Al₅GaAsP₅ (space group No. 146) was studied in B1WC (remark: doubtful: it includes the strain energy of another functional's geometry), where its excess enthalpy over a mechanical mixture of R3 Ga₆AsP₅ and R3 Al₆AsP₅ equals 3.442 meV atom⁻¹.
Within GFN1-xTB (tight binding), Al₄Ga₂AsP₅ (space group No. 1) is found to have an excess enthalpy over a mechanical mixture of R3 Ga₆AsP₅ and R3 Al₆AsP₅ of -40.45 meV atom⁻¹.